{"formula": "cristobalite-like GeSe2", "sg": "I-42d", "case": "W at an interstitial site (W_i)", "xc": "HSE06", "distance from the W atom to its nearest neighbour, Se (charge -3) [Å]": 2.45, "distance from the W atom to its nearest neighbour, Se (charge -4) [Å]": 2.43}
{"formula": "near-interface Si vacancy, Hf0.5Zr0.5O2/SiO2 on (001) Si", "case": "interface 1: upper (001) face of Si next to SiO2, distance into Si: 1.7 Å, site coordination: 4 Si", "xc": "HSE06", "remark": "one site in one model; one charge is only metastable; a nearby site is lower; a lower state of another sort isn't counted; the defect moves or rebonds away from this site; includes a wider rearrangement of the stack; this method missed its lab check", "vertical level above valence band of Si (charge +2 to +1) [eV]": 0.18, "relaxation energy after the vertical transition (charge +2 to +1) [eV]": 0.21, "mass-weighted displacement ΔQ between the charge states (+2/+1) [amu^½ Å]": 2.4}
{"formula": "reaction Ni(tmeda)Cl2* → Ni(CH3N(CH3)CH2CHN(CH3)CH3)Cl2* + H* on Al/Ni-terminated NiAl(110) precovered with 11.0 H per nm²", "case": "1.64 nm² cell, tmeda: tetramethylethylenediamine", "xc": "harmonic transition-state theory on optB88-vdW//rev-vdW-DF2", "remark": "the same calculation in rev-vdW-DF2 missed its lab check on clean surfaces' barriers; the surface itself rearranges; may be too fast, as any rise to the separated fragments isn't counted", "log10 of the forward rate constant in s⁻¹ (200 °C)": -14.4, "log10 of the forward rate constant in s⁻¹ (300 °C)": -9.6, "log10 of the forward rate constant in s⁻¹ (400 °C)": -6.3, "log10 of the reaction probability per collision from the gas (300 °C, if the layer doesn't block it)": -9.0}
{"formula": "N on O's site near the interface of Al2O3 on Al0.25Ga0.75N(0001)", "case": "1.7 Å into the amorphous Al2O3 from interface 2, the N face, (000-1), of Al0.25Ga0.75N against Al2O3, at a site bonded to 3 Al, Fermi level at the VBM of Al0.25Ga0.75N, against N2 molecules and O2 molecules", "xc": "HSE06", "remark": "one site in one model; includes a wider rearrangement of the stack; not converged with the cell's size; not checked against measurements", "formation energy (charge +2) [eV]": 3.59}
{"formula": "the gas-phase abstraction Ti(N(CH3)2)2Cl2 + CH3 → Ti(CH3NCH2)(N(CH3)2)Cl2 + CH4", "xc": "transition-state theory with Eckart tunneling on PBE0-D3(BJ)//ωB97X-D3(BJ)", "remark": "not checked against measurements", "log10 of the rate constant in cm³ molecule⁻¹ s⁻¹ (100 °C, high-pressure limit)": -15.4, "log10 of the rate constant in cm³ molecule⁻¹ s⁻¹ (200 °C, high-pressure limit)": -15.1, "log10 of the rate constant in cm³ molecule⁻¹ s⁻¹ (300 °C, high-pressure limit)": -14.8, "log10 of the rate constant in cm³ molecule⁻¹ s⁻¹ (400 °C, high-pressure limit)": -14.5}
{"formula": "monoclinic ZrO2", "sg": "P21/c", "case": "As on O's site, on the O site with 3 Zr neighbours at a mean 2.09 Å, net spin 1 μB at charge +6 and 0 μB at charge +5, in a metastable form at charge +6", "xc": "HISS", "remark": "it has rearranged away from the named sites; one charge is never the lowest (negative U); an unsure charge correction", "mass-weighted displacement ΔQ between the charge states (+6/+5) [amu^½ Å]": 2.46, "largest displacement of an atom between the charge states (+6/+5) [Å]": 0.18}
{"formula": "non-crystalline In-Ga oxide of metal composition In:Ga = 1:5", "case": "Ga atom (bonded to 4 O; 2.85 Å from the defect) at interstitial H (charge -1; as a hydroxyl; nearest metals Ga at 2.4 Å, Ga at 2.5 Å, Ga at 2.5 Å, Ga at 2.7 Å and Ga at 2.8 Å)", "xc": "r2SCAN", "remark": "not checked against measurements; a learned potential made the glass; metals trap two of the electrons, and in HSE06 such forms are almost never as stable as charge +1; without the cell's charged background, about 0.2 eV higher per unit of positive charge; with the core hole its sign may differ", "initial-state Ga 1s binding-energy shift (relative to its element's mean in the defect-free film) [eV]": 0.26, "initial-state Ga 1s binding-energy shift (relative to the same atom without the defect) [eV]": -0.03}
{"formula": "diamond cubic Si", "sg": "Fd-3m", "case": "Zn on Si's site next to interstitial C, net spin 1 μB at charge -1 and 0 μB at charge -2, in a metastable form at charge -1", "xc": "r2SCAN", "remark": "the same atoms are lower as another defect; such barriers missed their lab check, and real ones can be far lower", "classical capture barrier from the configuration-coordinate curves (electron capture at charge -1) [eV]": 0.02, "Marcus capture barrier (electron capture at charge -1) [eV]": 0.02, "Marcus capture barrier (hole capture at charge -2) [eV]": 1.51}